Calculated properties

When Hf on W's site in 2H-WS2 [P63/mmc] is calculated with DD-RSH-CAM, the nearest-neighbor Hf-S distance (charge state 0) is 2.47 Å, the Hf displacement from the ideal lattice site, charge state 0 is 0.01 Å, the nearest-neighbor Hf-S distance (charge state -1) is 2.47 Å, the Hf displacement from the ideal lattice site, charge state -1 is 0.01 Å, the nearest-neighbor Hf-S distance (charge state -2) is 2.48 Å and the Hf displacement from the ideal lattice site, charge state -2 is 0.01 Å.
We ran DD-RSH-CAM on the point defect Hf_{Mo} in 3R-MoS2 and found that its nearest-neighbor Hf-S distance (charge state -1) is 2.49 Å, its Hf displacement from the ideal lattice site, charge state -1 is 0.01 Å, its nearest-neighbor Hf-S distance (charge state -2) is 2.49 Å and its Hf displacement from the ideal lattice site, charge state -2 is 0.00 Å.